{"compound": "In6MoO12", "space_group": "R-3, #148", "method": "strained cells' stresses (r²SCAN)", "longitudinal modulus used as AMSET input [GPa]": 262}
{"compound": "CuMgInTe3", "space_group": "Cm", "method": "strained cells' stresses (r²SCAN)", "longitudinal modulus used as AMSET input [GPa]": 68}
{"compound": "Cs2Se3Si", "space_group": "C2/m, #12", "method": "strained cells' stresses (r²SCAN+rVV10)", "longitudinal modulus used as AMSET input [GPa]": 26}
{"compound": "rock-salt MgS", "space_group": "Fm-3m", "method": "strained cells' stresses (r²SCAN)", "longitudinal modulus used as AMSET input [GPa]": 157}
{"compound": "defect chalcopyrite HgIn2Te4", "method": "strained cells' stresses (r²SCAN+rVV10)", "longitudinal modulus used as AMSET input [GPa]": 49}
{"compound": "β-silver gallium oxide", "method": "strained cells' stresses (r²SCAN)", "longitudinal modulus used as AMSET input [GPa]": 134}
{"compound": "Ba3Sc(CO3)F7", "space_group": "Cmcm", "method": "strained cells' stresses (r²SCAN)", "longitudinal modulus used as AMSET input [GPa]": 94}
{"compound": "Na4P2Zn", "space_group": "R-3m, #166", "method": "strained cells' stresses (r²SCAN+rVV10)", "longitudinal modulus used as AMSET input [GPa]": 46}
{"compound": "Bi4Te3Se3", "space_group": "R3m", "method": "strained cells' stresses (r²SCAN+rVV10)", "longitudinal modulus used as AMSET input [GPa]": 56}
{"compound": "Nb2SiTe4", "space_group": "P-1, #2", "method": "strained cells' stresses (r²SCAN+rVV10)", "longitudinal modulus used as AMSET input [GPa]": 78}
{"compound": "ordered BeSn0.5Si0.5Sb2", "space_group": "I-4, #82", "method": "strained cells' stresses (r²SCAN)", "longitudinal modulus used as AMSET input [GPa]": 108}
{"compound": "BrFTl", "space_group": "P4/mbm, #127", "system": "temperature: 900, bands: hse06, carriers: holes, doping: 19", "method": "strained cells' stresses (r²SCAN)", "longitudinal modulus used as AMSET input [GPa]": 41}
{"compound": "Ba2Sb2Zn", "space_group": "Ibam, #72", "method": "strained cells' stresses (r²SCAN)", "longitudinal modulus used as AMSET input [GPa]": 60}
{"compound": "wurtz-stannite Ag2CdGeS4", "method": "strained cells' stresses (r²SCAN)", "longitudinal modulus used as AMSET input [GPa]": 80}
{"compound": "Cu2ZnSiTe2Se2", "space_group": "C2", "system": "temperature: 600, bands: hse06, carriers: electrons, doping: 19", "method": "strained cells' stresses (r²SCAN)", "longitudinal modulus used as AMSET input [GPa]": 100}
{"compound": "InLi5S4", "space_group": "Pmmn, #59", "method": "strained cells' stresses (r²SCAN+rVV10)", "longitudinal modulus used as AMSET input [GPa]": 65}
{"compound": "ordered AgGa0.5Al0.5O2", "space_group": "P-3m1, #164", "system": "temperature: 300, bands: hse06, carriers: holes, doping: 19", "method": "strained cells' stresses (r²SCAN)", "longitudinal modulus used as AMSET input [GPa]": 242}
{"compound": "Ag2In2S5Zn", "space_group": "Cm, #8", "method": "strained cells' stresses (r²SCAN)", "longitudinal modulus used as AMSET input [GPa]": 85}
{"compound": "Rb4CdCl6", "space_group": "R-3c", "method": "strained cells' stresses (r²SCAN)", "longitudinal modulus used as AMSET input [GPa]": 30}
{"compound": "In6O12W", "space_group": "R-3, #148", "method": "strained cells' stresses (r²SCAN)", "longitudinal modulus used as AMSET input [GPa]": 267}
{"compound": "KP", "space_group": "P212121", "method": "strained cells' stresses (r²SCAN)", "longitudinal modulus used as AMSET input [GPa]": 36}
{"compound": "S4Sc2Zn", "space_group": "Fd-3m, #227", "method": "strained cells' stresses (r²SCAN+rVV10)", "longitudinal modulus used as AMSET input [GPa]": 134}
{"compound": "BaYCuTe3", "space_group": "Cmcm", "method": "strained cells' stresses (r²SCAN+rVV10)", "longitudinal modulus used as AMSET input [GPa]": 70}
{"compound": "Zr3Ni3Sb4", "space_group": "I-43d", "method": "strained cells' stresses (r²SCAN)", "longitudinal modulus used as AMSET input [GPa]": 220}